crystal, symmetry, case, experimental value, functional, enthalpy of formation [eV per atom]
monoclinic NaCuMn2F8, P2, -, -, r2SCAN, -2.65
hexagonal RbZnSb, P63/mmc, -, -, r2SCAN+rVV10, -0.49
hexagonal Zr2V3Ni, P63/mmc, -, -, r2SCAN, -0.12
AuSBr, P21/c, -, -, r2SCAN+D4, -0.13
trigonal La2RhI2, P-3m1, -, -, vdW-DF-cx, -1.12
ScMnH8, P-4, no spin, -, r2SCAN, 0.08
cubic zirconium(IV) oxide, Fm-3m, -, "ZrO2 (α, P21/c): formation enthalpy -3.7915 eV/atom (298 K)", r2SCAN, -3.69
double perovskite La2NiTiO6, -, -, -, r2SCAN+U, -3.22
Gd2Ta9Os9, I4/m, -, -, r2SCAN, -0.27
TaNbOs, Amm2, -, -, r2SCAN, -0.30
MgV2O5, Cmcm, -, -, r2SCAN+U+rVV10, -2.61
RbCaF3, Pm-3m, -, -, HSE06, -3.57
trigonal lithium selenoindate (LiInSe2), P-3m1, -, -, r2SCAN, -0.98
orthorhombic RaYMn2O5, P2221, -, -, r2SCAN, -2.61
LuNi2In, Fm-3m, -, -, r2SCAN, -0.41
monoclinic KNaTiO3, C2/c, -, -, HSE06, -2.54